Computed values

clean NiSi(010) (Pnma setting, b the shortest axis), S atom (bonded to 2 C, and to Si of the surface) of intact adsorbed thiophene, adsorption density 0.89 nm⁻² / r²SCAN+rVV10 (remark: the thin slab distorts; the surface is metastable, as it has a lower form) / shortest S–C bond length 1.78 Å / longest S-C bond distance 1.86 Å / r(S_ads–Si_surf) 2.47 Å / z − z(top heavy atom of the adsorbate-free surface) 2.0 Å
O(2×1)/Mo(110) with threefold-hollow adsorption at θ_O = 0.5, S atom (bonded to 2 C, and to Mo of the surface) of intact adsorbed thiophene, adsorption density 0.89 nm⁻² / r²SCAN+rVV10 / shortest S–C bond length 1.72 Å / longest S-C bond distance 1.73 Å / r(S_ads–Mo_surf) 2.74 Å / z − z(top heavy atom of the adsorbate-free surface) 1.6 Å